First-principles data

* ring opening of adsorbed cyclo[C(CH₃)(O)CHCHCHCH] to CH₃C(O)CHCHCHCH* on Ir(111): optB88-vdW//rev-vdW-DF2 (remark: not checked against measurements) reaction energy with each species adsorbed separately -0.11 eV
* surface reaction Rh(CH₂CHCH₂)(CO)₂(ads) + H(ads) → Rh(CO)₂(ads) + CH₃CHCH₂(ads) on the Si-terminated (011) surface of MnP-type RhSi (lattice parameters b < a < c): rev-vdW-DF2 (remark: this method puts whole depositions too far uphill) reaction energy with each species adsorbed separately -0.45 eV
* scission of surface-bound CH₂NH₂ into surface-bound CH₂ and NH₂ on Cu(111): rev-vdW-DF2 (remark: not checked against measurements) reaction energy with each species adsorbed separately 0.54 eV
* the reaction CH3C(O)C(CH)CH2* → CH2C(CH)C(CH2)O* + H* on Ru(10-11): RPBE//rev-vdW-DF2 (remark: not checked against measurements) reaction energy with each species adsorbed separately -0.14 eV